First-principles data

Formula  Space group  System  Theory  Remark  Energy of substitution [eV]
rhombohedral nickel selenide (NiSe)  No. 166  Cu-for-Ni substitution (CuNi), sublattice concentration 1/14  r²SCAN+D3(BJ)  -  0.4
hexagonal WAl$_{5}$  No. 182  Fe-for-W substitution (FeW), sublattice concentration 1/6  DFT (r2SCAN)  -  1.2
rhombohedral Sr$_{2}$PtPd$_{3}$  No. 166  Zn-for-Pt substitution (ZnPt), sublattice concentration 1/4  DFT (r2SCAN)  -  0.6
tetragonal Rh$_{2}$Zn  No. 139  Mg-for-Zn substitution (MgZn), sublattice concentration 1/9  PET-OMAD-S (machine-learned potential)  -  0.0
tetragonal CaRhGa$_{3}$  No. 107  Li-for-Ga substitution (LiGa) (8-fold site), sublattice concentration 1/15  MACE-MPA-0 (machine-learned potential)  -  0.4
tetragonal FePt$_{3}$  No. 123  Ag-for-Pt substitution (AgPt) (site 1 of 2), sublattice concentration 1/24  hybrid DFT (HSE06)  doubtful: it includes the strain energy of another functional's geometry  0.9
tetragonal Mg$_{2}$NbRh$_{4}$In  No. 123  Au-for-Rh substitution (AuRh), sublattice concentration 1/16  hybrid DFT (HSE06)  doubtful: it includes the strain energy of another functional's geometry  1.7
Sr2Pd4Sn3As  P-4m2  Ag substituting for Pd (site 3 of 3), 1 in 16  r²SCAN+rVV10  doubtful: it includes the strain energy of another functional's geometry  1.0
tetragonal Y$_{2}$Ni$_{3}$ZnGe$_{4}$  No. 115  Al-for-Zn substitution (AlZn), sublattice concentration 1/4  DFT (r2SCAN)  -  -0.3
D022 tantalum trialuminide  -  Li-for-Ta substitution (LiTa), sublattice concentration 1/9  DFT (r2SCAN)  -  1.5
Hg2Zn5Se7  Imm2  Sb substituting for Hg, 1 in 4  r²SCAN+D3(BJ)  doubtful: it includes the strain energy of another functional's geometry  2.0
Ca3Ag2Zn2P4  P-3m1  Y substituting for Ca (next to 3 Ag, 6 P and 3 Zn), 1 in 9  vdW-DF-cx  doubtful: it includes the strain energy of another functional's geometry  0.2
tetragonal Y$_{3}$Zn  No. 123  Cd-for-Zn substitution (CdZn), sublattice concentration 1/8  DFT-LDA  doubtful: it includes the strain energy of another functional's geometry  0.0
Ta4WTiC6  P3m1  Hf substituting for Ta (site 2 of 4), 1 in 16  DFT (r2SCAN)  doubtful  -0.7
orthorhombic PtZn$_{3}$  No. 59  Pd-for-Pt substitution (PdPt), sublattice concentration 1/8  DFT (PBEsol)  -  0.1
Ga4BP5  I-4m2  Ge substituting for P (site 2 of 3), 1 in 25  DFT (r2SCAN)  -  1.5
orthorhombic CaAuBi  No. 36  Pb-for-Au substitution (PbAu), sublattice concentration 1/8  rev-vdW-DF2  doubtful: it includes the strain energy of another functional's geometry  2.0
Ba3NiO4  R-3c  Ge substituting for Ni, 1 in 4  r²SCAN+rVV10  doubtful: it includes the strain energy of another functional's geometry  -1.4
Y2ScAlO6  P21/c  La substituting for Y, 1 in 8  AM05  doubtful: it includes the strain energy of another functional's geometry  0.4
monoclinic YSnF$_{7}$  No. 4  La-for-Y substitution (LaY), sublattice concentration 1/4  PET-OMat-S (machine-learned potential)  -  0.0
tetragonal Hf$_{3}$NbCN$_{2}$  No. 107  Ti-for-Hf substitution (TiHf) (4-fold site), sublattice concentration 1/15  PET-OMAD-S (machine-learned potential)  -  0.0
MoSi2-type Ti$_{2}$Pd  No. 139  La-for-Ti substitution (LaTi), sublattice concentration 1/18  MS-PBEl  doubtful: it includes the strain energy of another functional's geometry  1.8
cubic Rh$_{7}$Al  No. 225  Cu-for-Rh substitution (CuRh) (next to 2 Al and 10 Rh), sublattice concentration 1/28  PET-OMat-S (machine-learned potential)  -  0.3
trigonal ditungsten carbide (W$_{2}$C)  No. 162  Se-for-C substitution (SeC) (site 1 of 2), sublattice concentration 1/9  DFT (PBEsol)  -  5.1
orthorhombic Na$_{2}$PSe$_{3}$  No. 64  S-for-P substitution (SP), sublattice concentration 1/4  WC  doubtful: it includes the strain energy of another functional's geometry  2.0
Ta2WSe4Te2  P3m1  S substituting for Te (site 1 of 2), 1 in 8  MS-PBEl  doubtful: it includes the strain energy of another functional's geometry  -0.9
tetragonal LaSn$_{2}$Sb  No. 123  As-for-Sb substitution (AsSb), sublattice concentration 1/8  r²SCAN+D3(BJ)  -  -0.1
hexagonal Ta$_{3}$V$_{2}$CN$_{4}$  No. 187  Ti-for-Ta substitution (Ti$_{\mathrm{Ta}}$) (site 1 of 2), sublattice concentration 1/12  MACE-MPA-0 (machine-learned potential)  -  -0.9
MgAl2O4  Cmcm  H substituting for O (next to 4 Al), 1 in 40  DFT (r2SCAN)  -  7.9
monoclinic MgLa$_{2}$Y  No. 12  Cd-for-Mg substitution (CdMg), sublattice concentration 1/8  r²SCAN+SOC  doubtful: it includes the strain energy of another functional's geometry  -0.5
tetragonal MgAg$_{2}$SnTe$_{4}$  No. 82  Ga-for-Sn substitution (GaSn), sublattice concentration 1/5  DFT-LDA  doubtful: it includes the strain energy of another functional's geometry  -0.3
Nb3Au  Pm-3n  Y substituting for Nb, 1 in 24  PET-MAD-S 1.6 (machine-learned potential)  -  0.2